According to DFT-HSE06, CrLi$_2$O$_3$ in C2/c, No. 15 has a maximum absolute site-projected moment within Cr spheres of 1.58 μB.